InTe [P63/mmc], +1.6% uniaxial strain along [11-20] by PBE+D3(BJ) -> minimum optical phonon frequency ω_min at the Γ point (imaginary modes negative) 16.48 cm⁻¹